DFT results

1. InGa2AlO6 in R3, Ge substituting for Al, 1 in 4: DFT (PBE) substitutional energy 4.78 eV
2. demicheleite-(Br) (BiSBr) in Pnma, point defect Sn<sub>Bi</sub>, on 1 of 8 sublattice sites: PBE+D3(BJ) substitutional energy 0.65 eV
3. Al<sub>4</sub>CuRh in I422, point defect Cd<sub>Al</sub>, on 1 of 16 sublattice sites: vdW-DF2 (remark: doubtful: it includes the strain energy of another functional's geometry) substitutional energy 0.77 eV
4. cubic SrTiO3 in Pm-3m, Pb substituting for Sr, 1 in 7: DFT (PBE) substitutional energy 4.29 eV
5. In<sub>2</sub>Zn<sub>3</sub>S<sub>6</sub> in P3m1, point defect Cu<sub>Zn</sub> (site 3 of 3), on 1 of 9 sublattice sites: r2SCAN+D3(BJ) substitutional energy 0.91 eV
6. NiCoSi<sub>4</sub> in R-3m, point defect Zn<sub>Si</sub> (10-fold site), on 1 of 16 sublattice sites: PET-OMat-S (machine-learned potential) substitutional energy 0.74 eV
7. ZnMg<sub>3</sub>S<sub>4</sub> in P-6m2, point defect Li<sub>Zn</sub>, on 1 of 4 sublattice sites: DFT (PBE) (remark: doubtful: it includes the strain energy of another functional's geometry) substitutional energy -0.14 eV
8. Al<sub>3</sub>In<sub>2</sub>Sb<sub>2</sub>As<sub>3</sub> in Cm, point defect Si<sub>Sb</sub> (next to 1 Al and 3 In), on 1 of 6 sublattice sites: SevenNet-0+D3(BJ) (machine-learned potential) substitutional energy 0.62 eV